Computed values

[PBEsol+DMFT] Pd2NiSi4 [C2/m]: max. long-lived d moment (PM state) = 0.024 μ_B, largest instantaneous d-shell magnetic moment = 0.971 μ_B, quasiparticle mass renormalization = 1.039
[HSE] Ti3W4, slab model of the (0001) surface, about 13 Å thick ({111} on the underlying cubic axes), with Re for the outermost W: calculated Eg = 0.00 eV
[DFT-LDA] MgGa [P-6m2], Ge_Ga center, 1 in 18 (remark: doubtful): D(E) averaged from about 0.4 eV below to about 0.4 eV above EF = 0.343 states/eV per atom
[GGA-PBEsol] AgCrTeF2 [P2/m], O_F center, 1 in 12: lattice parameter along the a axis = 3.859 Å, length of lattice vector b = 5.709 Å, c-axis lattice parameter = 3.922 Å, average distance from the dopant site to its 2 nearest neighbors = 1.781 Å, relative change in volume per atom = -1.095 %
[HISS] Hf2CoNi6(001) surface [C2/m], 11.9 Å film: D(E) averaged from about 0.2 eV below to about 0.2 eV above EF = 0.299 states/eV per atom, spin polarization near EF = 13.08 %, maximum local spin moment = 1.967 μ_B
[TM] NbW(001) surface [P4/nmm], 6.5 Å film: WF = 4.00 eV
[r²SCAN] TiTa2Ru6Al3 [P-3m1], neutral V_Ru center (next to 4 Al, 1 Ta and 3 Ti), 36-atom cell: D(E) averaged from about 0.4 eV below to about 0.4 eV above EF = 0.386 states/eV per atom
[r²SCAN] Sc8C2O(110) surface [C2/m], 16.8 Å film: mean distance to the closest neighbouring atom = 2.210 Å, height difference between the highest and lowest nuclei in the film = 15.68 Å, shortest interatomic distance d_min = 2.116 Å